Calculated properties

r²SCAN+rVV10 gives Zn2Si2AsP3 in #5 a ΔHf of -0.36 eV per atom.
r²SCAN+rVV10 predicts that Ag2MgSiSe4 in #31 has a ΔHf of -0.59 eV per atom.
r²SCAN+U gives Bi2Mn13Al4Ge2O28 in #12 a ΔHf of -2.19 eV per atom.
r²SCAN+U predicts that LiNi3AlO5 in Cm has a ΔHf of -1.91 eV per atom.
r²SCAN gives Zr36F in #187 (treated as non-magnetic) a ΔHf of -0.09 eV per atom.
r²SCAN+rVV10 predicts that Cs2AgIn3F12 in #166 has a ΔHf of -2.73 eV per atom.
r²SCAN gives ScNb4C4 in #12 a ΔHf of -0.72 eV per atom.
r²SCAN gives Ta3Pd2 in #139 a ΔHf of -0.31 eV per atom.
r²SCAN+rVV10 gives CsSc3Te4 in #194 a ΔHf of -1.39 eV per atom.
r²SCAN predicts that LiScSe2 in #166 has a ΔHf of -1.83 eV per atom.
r²SCAN gives Ba2InTaO6 in #225 a ΔHf of -2.98 eV per atom.
r²SCAN gives HeW54 in #115 (treated as non-magnetic) a ΔHf of 0.12 eV per atom.